Simulation summary

- amorphous Ga-Zn-O with Ga:Zn = 1:5, O atom (bonded to 4 Zn; 3.70 Å from the defect) at interstitial H (charge +1; as a hydroxyl; nearest metals Zn at 2.3 Å, Zn at 2.4 Å, Zn at 2.4 Å, Ga at 2.6 Å and Zn at 3.1 Å): LAK on r2SCAN geometries (remark: such values missed their lab check; a learned potential made the glass; includes a lasting rearrangement of the glass) quadrupole coupling C_Q of ¹⁷O -1.33 MHz
- 2H-MoTe2 [P63/mmc], interstitial Cr: r2SCAN+rVV10 with HSE06 band edges (remark: a lower state may be missing) zero phonon line (hole capture at charge 0) 0.86 eV, relaxation energy (hole capture at charge 0) 0.11 eV, mean phonon energy (hole capture at charge 0) 21 meV, lower bound on the Huang Rhys factor (hole capture at charge 0) 5.1, classical barrier to nonradiative capture (hole capture at charge 0) 1.27 eV, emission width at 300 K (hole capture at charge 0) 0.18 eV
- SiO2(101) (α-cristobalite, single SiOH: 4.9 nm⁻²), C atom (in a molecule with no bond to the surface; bonded to 3 H and C; one of 2 alike) of intact adsorbed SiHMe(OEt)2, surface coverage 0.61 nm⁻²: PBEsol ΔSCF on r2SCAN+rVV10 geometries (remark: its lab check passed, but had no case like this) core-level C 1s binding energy (from the vacuum level of the adsorbate-free surface, calibrated to one measured line) 290.52 eV
- monoclinic hafnium dioxide, nitrogen-for-oxygen substitution (N_O), threefold O site, charge +4, 1 unpaired electron, N relaxed off the site like an interstitial beside a vacancy, no free-carrier scattering, 1×10²⁰ cm⁻³: HSE06 (partly with r2SCAN force constants) + T-matrix and Boltzmann transport (remark: the same calculation in r2SCAN missed its lab check on dopants that give free carriers; the defect's scattering is probably a little low; leaves out scattering by the defect's spin or reorientation; the host's anharmonic force constants fit less well than usual) mean phonon-defect scattering rate from the force-constant change alone (1.5 THz) 11 ns⁻¹, mean phonon-defect scattering rate from the force-constant change alone (2 THz) 35 ns⁻¹, mean phonon-defect scattering rate from the force-constant change alone (3 THz) 100 ns⁻¹, mean phonon-defect scattering rate from the force-constant change alone (4 THz) 130 ns⁻¹, mean phonon-defect scattering rate from the force-constant change alone (6 THz) 170 ns⁻¹, mean phonon-defect scattering rate from the force-constant change alone (8 THz) 170 ns⁻¹